We ran r2SCAN on HSE06 geometries on Hf on the Al site next to Ca on the Al site (HfAl–CaAl) in alpha-aluminum(III) oxide (R-3c, no. 167) (charge +2, spin 1, about C1 symmetry, nucleus: Hf with 6 O at 2.00 to 2.08 Å, part of the defect, 5.36 Å from the atom with the most spin) and found that its atomic spin population (Voronoi partitioning) is 0.000 electrons. We ran r2SCAN+rVV10//rev-vdW-DF2 on the reaction Ir(CH2CHCHCH2)(Cp)* → Ir(Cp)* + CH2CHCHCH2* on Ir(111) precovered with 1.9 (Cp) per nm² (1.61 nm² cell) (remark: the same calculation in rev-vdW-DF2 missed its lab check on clean surfaces' barriers; the layer has a lower arrangement that the search missed; DFT didn't follow the whole path) and found that its activation energy (Ea) relative to the adsorbed reactant state is 1.40 eV and its apparent activation energy relative to the gas-phase reactant is 0.29 eV. When the formation of SiHI2* and H* from SiH2I2* on the Co/Si-terminated CoSi(100) slab with Co preadsorbed at an areal density of 20.5 nm⁻² (surface cell area 1.17 nm²) is calculated with harmonic transition-state theory on r2SCAN+rVV10//rev-vdW-DF2 (remark: the same calculation in rev-vdW-DF2 missed its lab check on clean surfaces' barriers; the energy of spin polarization is rev-vdW-DF2's; an adsorbed state may be short-lived; it may split as it lands; the saddle is mainly another motion than the bond's breaking; the slab's lower magnetic state isn't used; further bonds break past the saddle), the log10 of the forward rate constant in s⁻¹ at 200 °C is 12.0, the log10 of the forward rate constant in s⁻¹ at 300 °C is 12.1 and the log10 of the forward rate constant in s⁻¹ at 400 °C is 12.2. We ran DD-RSH-CAM on Si on the O site (SiO) in cubic lanthanum sesquioxide (Ia-3, no. 206) (remark: an unsure finite-size correction) and found that its PL FWHM (300 K, hole capture, initial charge +5) is 0.52 eV. When vacancy-mediated migration of Pd in hexagonal niobium(III) nitride (P-6m2, no. 187) (occupying the N lattice site, associated with a missing N atom) is calculated with DFT-r2SCAN (remark: not checked against measurements; an upper bound; activation energies built on it missed their lab check), the in-plane migration barrier, (001) plane is 3.27 eV, the upper-bound activation energy for migration in three dimensions is 4.38 eV and the maximum saddle-point energy of the dopant-moving jumps, with the lowest dopant–vacancy pair as zero is 0.87 eV. We ran LC-ωPBE-D3(BJ)/SMD//B3LYP-D4 on the aqueous cleavage of the Al-N bond of Al(OH)2(H2O)-NH2 (a cluster model of AlN) by water (3 further explicit waters, in pure water, hydrolysis) (remark: this method missed its lab check; includes the metal's uptake of water; the metal may hold too few waters) and found that its Gibbs energy change ΔG for forming the prereaction complex from the separated reactants at 25 °C is 9.8 kJ mol⁻¹, its Gibbs free energy of activation for Al–N bond cleavage at 25 °C relative to the separated reactants is 38.8 kJ mol⁻¹ and its Gibbs energy ΔG of the post-reactive complex relative to the reactants at infinite separation (25 °C) is -5.9 kJ mol⁻¹. We ran HSE06 on r2SCAN geometries on a Zn atom (bonded to 3 O; to 4 O without the defect; 2.27 Å from the defect) at an O vacancy (charge +2; the missing O was bonded to 4 Zn; nearest metals Zn at 2.3 Å, Zn at 2.4 Å, Zn at 2.6 Å, Zn at 3.3 Å and Zn at 3.4 Å) in gallium zinc oxide (amorphous, 1 Ga per 5 Zn) (remark: such values missed their lab check; a learned potential made the glass) and found that its ⁶⁷Zn NMR quadrupolar coupling parameter C_Q is 55.0 MHz. We ran DFT-r2SCAN on an H atom (neighbours Ga at 1.52 Å (which has 3 O), Zn at 1.94 Å (4 O); nearest O at 2.05 and 2.73 Å) at an O vacancy with one H 3.1 Å away (charge -1; as H on metal; the missing O was bonded to 1 In, 2 Ga and 1 Zn; the metals nearest to the vacant site are Zn at 1.6 Å, In at 2.0 Å, Ga at 2.3 Å, In at 3.2 Å and Ga at 3.4 Å) in low-density amorphous InGaZnO4 (5.24 g/cm³) (remark: such values missed their lab check, which had only other elements; a learned potential made the glass; it may ionize in a larger cell; metals trap two of the electrons, and in HSE06 such forms are almost never as stable as charge +1) and found that its ²H quadrupolar coupling constant (C_Q) is 0.085 MHz and its η (EFG) is 0.19. When an O atom (bonded to 3 Ga; 3.88 Å from the defect) at an O vacancy (charge +2; the missing O was bonded to 3 Ga; nearest metals Ga at 1.8 Å, Ga at 2.1 Å, Ga at 2.4 Å, Ga at 2.8 Å and Ga at 3.3 Å) in amorphous Ga2O3 is calculated with LAK on r2SCAN geometries (remark: such values missed their lab check; a learned potential made the glass; the structure isn't a minimum in HSE06; includes a lasting rearrangement of the glass), the C_Q (e²qQ/h) of ¹⁷O is 4.74 MHz. We ran r2SCAN with semicore states on an O atom (bonded to 3 In and 1 Zn at 2.04 to 2.36 Å) in amorphous In-Zn oxide (In:Zn = 5:1) (defect-free, quenched sample 4) (remark: such values missed their lab check; a learned potential made the glass) and found that its C_Q (e²qQ/h) of ¹⁷O is 1.97 MHz. When Y on the Zr site next to Si on the Zr site (YZr–SiZr) in baddeleyite (zirconium(IV) oxide) (charge 0, spin 1/2, about C1 symmetry, nucleus: Zr with 7 O at 2.05 to 2.22 Å, 2.19 Å from the atom with the most spin) is calculated with r2SCAN on HSE06 geometries (remark: a lower, rearranged state exists), the atomic spin population (Voronoi partitioning) is -0.015 electrons. We ran one-shot HSE06 on r2SCAN+rVV10 orbitals and geometries on a freestanding (011)-oriented HfO2 thin film 8 cation layers thick, cut from the ferroelectric orthorhombic Pca2_1 phase (polar along c, each face carrying 2 × 2 F in place of 2 O per 37 Å²) (remark: not checked against measurements; the bare film is only metastable) and found that its change in ionization potential relative to the bare film (from the bulk VBM, averaged over both surfaces) is 3.42 eV. We ran optB86b-vdW on the AbA–BcB stacking of bilayer MoSSe with its S-Mo-Se sheets in S-to-S contact (under +4% biaxial strain, stacking listed bottom to top, anions in uppercase) (remark: not checked against measurements) and found that its electrostatic potential step Δφ across the slab (vacuum above minus below) is -81.5 mV, its interlayer shear phonon frequency with the layers treated as rigid is 20.5 cm^-1, its layer-breathing phonon frequency with the layers treated as rigid is 34.4 cm^-1, its energy splitting of the two highest occupied bands at K is 85 meV and its average electrostatic potential at the top-layer atoms relative to the bottom-layer atoms is -80.6 mV. We ran DFT-HSE06 on Ge on Si's site next to P on Si's site in beta-Si3N4 (P63/m) (net spin 1 μB at charge 0 and 0 μB at charge -1, in a metastable form at charge 0) (remark: one charge is never the lowest (negative U); it has rearranged away from the named sites; such values missed their lab check) and found that its Franck–Condon shift dFC in charge state 0, from the geometry of charge state -1 is 1.96 eV and its Franck–Condon shift dFC in charge state -1, from the geometry of charge state 0 is 2.98 eV. When O out-diffusion at Si-terminated NbSi2(10-12) (subsurface (up to 2.15 Å deep) → surface, most stable site of each, for the weakest-bound O at 9.8 atoms/nm² (10/cell), others still adsorbed) is calculated with r2SCAN+rVV10 on rescaled rev-vdW-DF2 geometries (remark: not checked against measurements; the layer reconstructs the surface, and other reconstructions may be lower; metastable, as a structure with another adatom moved lies lower; the saddle leads to a state with another adatom moved; not the effective barrier, as the route passes a lower minimum that would trap the atom), the saddle-point energy relative to the initial site, ZPE not included is 2.10 eV. We ran ωB97M-V//ωB97X-D3(BJ) on the gas-phase silylation MoO2(acac)2 + SiHCl3 → MoO2(SiCl3)(acac) + Hacac (Hacac: acetylacetone (enol), acac: acetylacetonate) (remark: not checked against measurements; a far lower saddle may exist) and found that its ΔH‡ (298 K, singlet path, vs. separated reactants) is 204.6 kJ mol⁻¹.